1. Sr4Pd3Ga [Pmm2]: r²SCAN Im ε<sub>inter</sub> at ħω = 3 eV 7.4, Im ε<sub>inter</sub> at ħω = 5 eV 2.8
2. TlMgCrF<sub>6</sub> [No. 46]: HSE06 computed bandgap 5.43 eV
3. Ba<sub>2</sub>CrSbO<sub>6</sub> [No. 225]: r2SCAN+U Cr-site μ<sub>spin</sub> magnitude (incl. SOC) 2.47 μB
4. Pt<sub>4</sub>AuZn<sub>10</sub> [No. 166]: r²SCAN unscreened Drude plasma energy 6.60 eV, lowest principal unscreened plasma frequency 5.48 eV, lowest volume plasmon energy E<sub>p</sub> 7.43 eV, −Re(ε)/Im(ε) at a wavelength of 633 nm 1.4, solar absorptance at zero transmittance 23 %, luminous transmittance T<sub>lum</sub> for a 10 nm thin film 27 %
5. Y<sub>2</sub>NiIrZn [No. 44]: r²SCAN mean Y Bader volume 15.7 Å3, mean Ni Bader volume 19.0 Å3, mean Ir Bader volume 27.8 Å3, mean Zn Bader volume 17.7 Å3
6. Mg2PdPt9 [P4/mmm]: r²SCAN elastic modulus c<sub>11</sub> 299 GPa, elastic modulus c<sub>12</sub> 184 GPa, elastic modulus c<sub>13</sub> 180 GPa, elastic modulus c<sub>33</sub> 306 GPa, elastic modulus c<sub>44</sub> 101 GPa, elastic modulus c<sub>66</sub> 111 GPa
7. CrNi<sub>5</sub>Rh<sub>6</sub> [No. 65]: r²SCAN mean Cr Bader volume 9.5 Å3, mean Ni Bader volume 10.6 Å3, mean Rh Bader volume 14.7 Å3
8. YbPd<sub>2</sub>SiP [No. 107]: r²SCAN electronic density of states at the Fermi level N(E<sub>F</sub>) 0.63 per eV per atom